| crystal | case | functional | remark | result |
|---|---|---|---|---|
| Mn-doped 2H-WSe2 (P63/mmc) with 4.17% of W sites substituted (6.7×10²⁰ cm⁻³) | bulk van der Waals crystal, ordered neutral dopants, lattice fixed at undoped-host r2SCAN+rVV10 values, mm2 (C2v) site, without spin-orbit coupling | TASK on r2SCAN+rVV10 geometries | not checked against measurements; another form is close in energy, and other methods may prefer it | shift on doping of the lowest level into which the conduction band edge splits (majority spin) 0.012 eV; spectral weight of the lowest level into which the conduction band edge splits (majority spin) 42 %; shift on doping of the second-lowest level into which the conduction band edge splits (majority spin) 0.094 eV; spectral weight of the second-lowest level into which the conduction band edge splits (majority spin) 28 %; shift on doping of the third-lowest level into which the conduction band edge splits (majority spin) 0.245 eV; spectral weight of the third-lowest level into which the conduction band edge splits (majority spin) 17 % |
| SiGe (F-43m) with a substitutional sulfur concentration of 1.5×10²¹ cm⁻³ (6.25% of the silicon sublattice) | periodically doped ordered alloy, neutral dopants in the -43m-symmetric configuration, cell held at the pristine r2SCAN size and shape, no spin-orbit interaction | HSE06 on r2SCAN geometries | not checked against measurements; another form is close in energy, and other methods may prefer it; its carriers are neither clearly free nor bound; the conduction band edge is ill-defined | shift on doping of the lowest level into which the conduction band edge splits -0.447 eV; spectral weight of the lowest level into which the conduction band edge splits 49 %; shift on doping of the second-lowest level into which the conduction band edge splits 0.161 eV; spectral weight of the second-lowest level into which the conduction band edge splits 44 % |
| GaN (hexagonal, P63mc) with 6.25% Sn occupancy on the N site (2.7×10²¹ cm⁻³) | neutral dopants arranged periodically, fixed undoped r2SCAN cell, without spin-orbit interaction | HSE06 on r2SCAN geometries | not checked against measurements | shift on doping of the lowest level into which the conduction band edge splits (majority spin) -0.124 eV; spectral weight of the lowest level into which the conduction band edge splits (majority spin) 74 %; shift on doping of the second-lowest level into which the conduction band edge splits (majority spin) 1.626 eV; spectral weight of the second-lowest level into which the conduction band edge splits (majority spin) 7 % |
| heavily carbon-doped GaAlAs2 (P-4m2) with 6.25% arsenic-site substitution (1.4×10²¹ cm⁻³) | ordered alloy supercell, periodic charge-neutral doping, pristine r2SCAN lattice constants, SOC not included | r2SCAN | not checked against measurements | shift on doping of the lowest level into which the conduction band edge splits -0.062 eV; spectral weight of the lowest level into which the conduction band edge splits 47 %; shift on doping of the second-lowest level into which the conduction band edge splits 0.098 eV; spectral weight of the second-lowest level into which the conduction band edge splits 49 % |
| Br-doped 2H-MoS2 (P63/mmc) with 1% of S sites substituted (3.7×10²⁰ cm⁻³) | layered bulk, q = 0 dopants in a periodic supercell, cell fixed at the host r2SCAN+rVV10 lattice, dopant site m, spin-orbit coupling not included | r2SCAN on r2SCAN+rVV10 geometries | not checked against measurements; another form is close in energy, and other methods may prefer it | shift on doping of the lowest level into which the conduction band edge splits (majority spin) -0.345 eV; spectral weight of the lowest level into which the conduction band edge splits (majority spin) 10 %; shift on doping of the second-lowest level into which the conduction band edge splits (majority spin) -0.055 eV; spectral weight of the second-lowest level into which the conduction band edge splits (majority spin) 30 %; shift on doping of the third-lowest level into which the conduction band edge splits (majority spin) 0.007 eV; spectral weight of the third-lowest level into which the conduction band edge splits (majority spin) 50 % |
| chlorine-doped ZnTe (F-43m) with a dopant concentration of 5.6×10²⁰ atoms/cm³ (3.12% of the tellurium replaced) | neutral dopants in a periodic supercell, lattice constants fixed at the undoped r2SCAN+rVV10 values, without SOC | LAK on r2SCAN geometries | not checked against measurements; its carriers are neither clearly free nor bound; the conduction band edge is ill-defined | shift on doping of the lowest level into which the conduction band edge splits -0.366 eV; spectral weight of the lowest level into which the conduction band edge splits 54 %; shift on doping of the second-lowest level into which the conduction band edge splits 0.118 eV; spectral weight of the second-lowest level into which the conduction band edge splits 41 % |
| 4H-SiC (P63mc) with Bi on 0.781% of the C sites (3.8×10²⁰ cm⁻³) | periodic array of neutral dopants, site beside 4 Si (hexagonal), at the undoped r2SCAN lattice, site symmetry 3m, no spin-orbit coupling | LAK on r2SCAN geometries | not checked against measurements; another form is close in energy, and other methods may prefer it; its carriers are neither clearly free nor bound; the conduction band edge is ill-defined | shift on doping of the lowest level into which the conduction band edge splits (majority spin) -0.574 eV; spectral weight of the lowest level into which the conduction band edge splits (majority spin) 12 %; shift on doping of the second-lowest level into which the conduction band edge splits (majority spin) -0.090 eV; spectral weight of the second-lowest level into which the conduction band edge splits (majority spin) 14 %; shift on doping of the third-lowest level into which the conduction band edge splits (majority spin) 0.004 eV; spectral weight of the third-lowest level into which the conduction band edge splits (majority spin) 65 % |
| cubic SiC (3C, F-43m) with 6.25% of the silicon atoms replaced by sulfur (3.0×10²¹ cm⁻³) | non-SOC calculation, ordered array of charge-neutral dopants, undoped r2SCAN cell parameters, dopant point group 3m | TASK on r2SCAN geometries | not checked against measurements; another form is close in energy, and other methods may prefer it; the conduction band edge is ill-defined | shift on doping of the lowest level into which the conduction band edge splits -1.914 eV; spectral weight of the lowest level into which the conduction band edge splits 8 %; shift on doping of the second-lowest level into which the conduction band edge splits -1.129 eV; spectral weight of the second-lowest level into which the conduction band edge splits 7 %; shift on doping of the third-lowest level into which the conduction band edge splits 0.095 eV; spectral weight of the third-lowest level into which the conduction band edge splits 65 % |
| AlAs (F-43m) with C on 1.56% of the As sites (3.4×10²⁰ cm⁻³) | periodic array of neutral dopants, at the undoped r2SCAN lattice, no spin-orbit coupling | LAK on r2SCAN geometries | not checked against measurements | shift on doping of the lowest level into which the conduction band edge splits 0.005 eV; spectral weight of the lowest level into which the conduction band edge splits 66 %; shift on doping of the second-lowest level into which the conduction band edge splits 0.053 eV; spectral weight of the second-lowest level into which the conduction band edge splits 33 % |
| In-doped cubic ZnS (F-43m) with 3.12% of the Zn sites substituted (8.0×10²⁰ cm⁻³) | neutral dopants arranged periodically, fixed undoped r2SCAN cell, without spin-orbit interaction | TASK on r2SCAN geometries | not checked against measurements; the conduction band edge is ill-defined | shift on doping of the lowest level into which the conduction band edge splits (minority spin) -0.326 eV; spectral weight of the lowest level into which the conduction band edge splits (minority spin) 55 %; shift on doping of the second-lowest level into which the conduction band edge splits (minority spin) 0.221 eV; spectral weight of the second-lowest level into which the conduction band edge splits (minority spin) 43 % |
| ZnO (P63mc) with Ta on 6.25% of the Zn sites (2.6×10²¹ cm⁻³) | periodic array of neutral dopants, at the undoped r2SCAN lattice, site symmetry 1, no spin-orbit coupling | r2SCAN | not checked against measurements; the host is distorted throughout the cell; another form is close in energy, and other methods may prefer it; its carriers are neither clearly free nor bound; the conduction band edge is ill-defined | shift on doping of the lowest level into which the conduction band edge splits -0.615 eV; spectral weight of the lowest level into which the conduction band edge splits 60 %; shift on doping of the second-lowest level into which the conduction band edge splits 1.254 eV; spectral weight of the second-lowest level into which the conduction band edge splits 25 % |
| oxygen-doped GaAlAs2 (P-4m2) containing 3.4×10²⁰ cm⁻³ of substitutional O_As (1.56% of that sublattice) | ordered alloy, periodic array of neutral dopants, at the undoped r2SCAN lattice, site symmetry mm2, no spin-orbit coupling | TASK on r2SCAN geometries | not checked against measurements; another form is close in energy, and other methods may prefer it | shift on doping of the lowest level into which the conduction band edge splits (majority spin) -0.397 eV; spectral weight of the lowest level into which the conduction band edge splits (majority spin) 8 %; shift on doping of the second-lowest level into which the conduction band edge splits (majority spin) 0.082 eV; spectral weight of the second-lowest level into which the conduction band edge splits (majority spin) 77 % |
| Si3Ge (P-4m2) with V on 6.25% of the Ge sites (7.5×10²⁰ cm⁻³) | ordered alloy, periodic array of neutral dopants, at the undoped r2SCAN lattice, no spin-orbit coupling | r2SCAN | not checked against measurements; the conduction band edge is ill-defined | shift on doping of the lowest level into which the conduction band edge splits (minority spin) -0.186 eV; spectral weight of the lowest level into which the conduction band edge splits (minority spin) 38 %; shift on doping of the second-lowest level into which the conduction band edge splits (minority spin) 0.264 eV; spectral weight of the second-lowest level into which the conduction band edge splits (minority spin) 50 % |
| cubic BN (F-43m) with Se at 1.56% of the N positions and a dopant density of 1.3 × 10²¹ /cm³ | neutral dopants arranged periodically, fixed undoped r2SCAN cell, without spin-orbit interaction | TASK on r2SCAN geometries | not checked against measurements | shift on doping of the lowest level into which the conduction band edge splits -0.306 eV; spectral weight of the lowest level into which the conduction band edge splits 32 %; shift on doping of the second-lowest level into which the conduction band edge splits -0.074 eV; spectral weight of the second-lowest level into which the conduction band edge splits 66 % |
| heavily doped InGaZnO4 (R3m) in which 1.4×10²¹ tellurium atoms per cm³ replace 11.1% of the indium atoms | non-SOC calculation, crystal with distinct Ga and Zn layers, ordered array of charge-neutral dopants, local symmetry Cs, undoped lattice constants from r2SCAN | LAK on r2SCAN geometries | not checked against measurements; another form is close in energy, and other methods may prefer it | shift on doping of the lowest level into which the conduction band edge splits -1.490 eV; spectral weight of the lowest level into which the conduction band edge splits 25 %; shift on doping of the second-lowest level into which the conduction band edge splits 0.334 eV; spectral weight of the second-lowest level into which the conduction band edge splits 71 % |
| BP (F-43m) with a substitutional cadmium concentration of 1.3×10²¹ cm⁻³ (3.12% of the boron sublattice) | neutral dopants arranged periodically, fixed undoped r2SCAN cell, without spin-orbit interaction | TASK on r2SCAN geometries | not checked against measurements; its carriers are neither clearly free nor bound | shift on doping of the lowest level into which the conduction band edge splits 0.070 eV; spectral weight of the lowest level into which the conduction band edge splits 82 %; shift on doping of the second-lowest level into which the conduction band edge splits 0.220 eV; spectral weight of the second-lowest level into which the conduction band edge splits 11 % |
| 2H-MoS2 (P63/mmc) with Br on 1.56% of the S sites (5.8×10²⁰ cm⁻³) | bulk layered crystal, periodic array of neutral dopants, at the undoped r2SCAN+rVV10 lattice, site symmetry m, no spin-orbit coupling | r2SCAN on r2SCAN+rVV10 geometries | not checked against measurements; another form is close in energy, and other methods may prefer it | shift on doping of the lowest level into which the conduction band edge splits (majority spin) -0.370 eV; spectral weight of the lowest level into which the conduction band edge splits (majority spin) 13 %; shift on doping of the second-lowest level into which the conduction band edge splits (majority spin) -0.058 eV; spectral weight of the second-lowest level into which the conduction band edge splits (majority spin) 53 %; shift on doping of the third-lowest level into which the conduction band edge splits (majority spin) 0.077 eV; spectral weight of the third-lowest level into which the conduction band edge splits (majority spin) 29 % |
| GaN (P63mc) with F on 1.39% of the N sites (6.1×10²⁰ cm⁻³) | periodic array of neutral dopants, at the undoped r2SCAN lattice, site symmetry m, no spin-orbit coupling | LAK on r2SCAN geometries | not checked against measurements; another form is close in energy, and other methods may prefer it | shift on doping of the lowest level into which the conduction band edge splits -1.496 eV; spectral weight of the lowest level into which the conduction band edge splits 14 %; shift on doping of the second-lowest level into which the conduction band edge splits 0.161 eV; spectral weight of the second-lowest level into which the conduction band edge splits 84 % |
| cubic SrTiO3 (Pm-3m) with Si at 6.25% of the Ti positions and a dopant density of 1.0 × 10²¹ /cm³ | neutral dopants arranged periodically, fixed undoped r2SCAN cell, without spin-orbit interaction | TASK on r2SCAN geometries | not checked against measurements | shift on doping of the lowest level into which the conduction band edge splits 0.016 eV; spectral weight of the lowest level into which the conduction band edge splits 85 %; shift on doping of the second-lowest level into which the conduction band edge splits 0.193 eV; spectral weight of the second-lowest level into which the conduction band edge splits 11 % |
| 2H-MoSe2 (P63/mmc) with F on 6.25% of the Se sites (2.0×10²¹ cm⁻³) | bulk layered crystal, periodic array of neutral dopants, at the undoped r2SCAN+rVV10 lattice, site symmetry m, no spin-orbit coupling | TASK on r2SCAN+rVV10 geometries | not checked against measurements; another form is close in energy, and other methods may prefer it | shift on doping of the lowest level into which the conduction band edge splits (majority spin) -0.204 eV; spectral weight of the lowest level into which the conduction band edge splits (majority spin) 13 %; shift on doping of the second-lowest level into which the conduction band edge splits (majority spin) -0.044 eV; spectral weight of the second-lowest level into which the conduction band edge splits (majority spin) 23 %; shift on doping of the third-lowest level into which the conduction band edge splits (majority spin) 0.050 eV; spectral weight of the third-lowest level into which the conduction band edge splits (majority spin) 22 % |
| γ-InSe (R3m) with Sn on 2% of the In sites (3.4×10²⁰ cm⁻³) | bulk layered crystal, periodic array of neutral dopants, site beside 3 Se and 1 In (in its layer's upper half, along z), at the undoped r2SCAN+rVV10 lattice, site symmetry m, no spin-orbit coupling | r2SCAN on r2SCAN+rVV10 geometries | not checked against measurements; another form is close in energy, and other methods may prefer it; its carriers are neither clearly free nor bound; the conduction band edge is ill-defined | shift on doping of the lowest level into which the conduction band edge splits (majority spin) -0.259 eV; spectral weight of the lowest level into which the conduction band edge splits (majority spin) 49 %; shift on doping of the second-lowest level into which the conduction band edge splits (majority spin) 0.171 eV; spectral weight of the second-lowest level into which the conduction band edge splits (majority spin) 49 % |
| AlN (hexagonal, P63mc) with 6.25% Te occupancy on the N site (3.0×10²¹ cm⁻³) | neutral dopants arranged periodically, fixed undoped r2SCAN cell, without spin-orbit interaction | LAK on r2SCAN geometries | not checked against measurements; the structure may be peculiar to so small a cell; the conduction band edge is ill-defined | shift on doping of the lowest level into which the conduction band edge splits (minority spin) -1.008 eV; spectral weight of the lowest level into which the conduction band edge splits (minority spin) 35 %; shift on doping of the second-lowest level into which the conduction band edge splits (minority spin) 0.576 eV; spectral weight of the second-lowest level into which the conduction band edge splits (minority spin) 45 % |